DFT results

- macedonite (PbTiO3), scandium-for-lead substitution, 1/8 substitution: r2SCAN meta-GGA (remark: doubtful: the result may have an error that comes from the set-up or the analysis) mean dopant–neighbour distance over the 8 closest atoms 2.417 angstrom
- NbReS4 (P-1), Ta substituting for Nb, 1 in 6: r²SCAN+D3(BJ) mean dopant–neighbour distance over the 8 closest atoms 2.579 angstrom